First-principles data

With r2SCAN, we obtain for a chromium atom occupying a silicon lattice site (CrSi) in orthorhombic Cu2ZnSiSe4 in Pmn2_1, orthorhombic (substituted fraction x = 1/4) a substitution energy of 0.18 eV.

Calculations on a silicon atom occupying a germanium lattice site (SiGe) (4-fold site) in tetragonal Ca2Pd4SnGe3 in P-4m2, tetragonal (substituted fraction x = 1/12) with r2SCAN+SOC yield a substitution energy of 0.01 eV.

Calculations on Zn substituting for Al in Pd2Al in Pnma (1 in 8) with MACE-MPA-0 (machine-learned potential) yield a substitution energy of 1.07 eV.

Calculations on a gallium atom occupying a tin lattice site (GaSn) in orthorhombic ZrSnS3Se in Pmn2_1, orthorhombic (substituted fraction x = 1/4) with rVV10 yield a substitution energy of 0.38 eV.

With r2SCAN, we obtain for a tellurium atom occupying an arsenic lattice site (TeAs) (site 2 of 2) in triclinic Ga2AsSb in P1, triclinic (substituted fraction x = 1/8) (remark: doubtful) a substitution energy of 0.82 eV.

Calculations on a sulfur atom occupying a nitrogen lattice site (SN) in tetragonal SrTaNO2 in I4cm, tetragonal (substituted fraction x = 1/8) with r2SCAN yield a substitution energy of 0.44 eV.

With PBEsol, we obtain for Al substituting for Ga in GaSiTe4 in I-4 (1 in 8) a substitution energy of -0.20 eV.

Calculations on a chromium atom occupying a zinc lattice site (CrZn) in zincblende ZnS (substituted fraction x = 1/16) with r2SCAN yield a substitution energy of 1.24 eV.

With PBEsol, we obtain for Ge substituting for Ga in LaPdGaAl in R3m (1 in 8) a substitution energy of -0.42 eV.

Calculations on Si substituting for In in Y4InSnC2 in P-6m2 (1 in 4) with MACE-MPA-0 (machine-learned potential) yield a substitution energy of 0.27 eV.

Calculations on a bismuth atom occupying an antimony lattice site (BiSb) in trigonal BaLaPd2Sb2 in P-3m1, trigonal (substituted fraction x = 1/8) with HSE06 yield a substitution energy of 0.59 eV.

With N12, we obtain for a hydrogen atom occupying an oxygen lattice site (HO) in rhombohedral AuOCl in R-3, rhombohedral (substituted fraction x = 1/12) (remark: doubtful: it includes the strain energy of another functional's geometry) a substitution energy of 1.26 eV.